DFT results

amorphous InGaZnO4 (cooled at 270 K/ps), Ga atom (bonded to 4 O at 1.80 to 1.90 Å) (the lower in coupling of 2 such), defect-free, quenched sample 7 by r²SCAN with semicore states (remark: such values missed their lab check; a learned potential made the glass) → gallium-71 quadrupolar coupling C_Q -18.4 MHz